Calculated properties

Calculations on GaB4AsSb4 (Cm) with MACE-MPA-0 (machine-learned potential) (remark: without LO-TO splitting) yield a maximum zone-center phonon frequency (no LO-TO splitting) of 465 cm-1.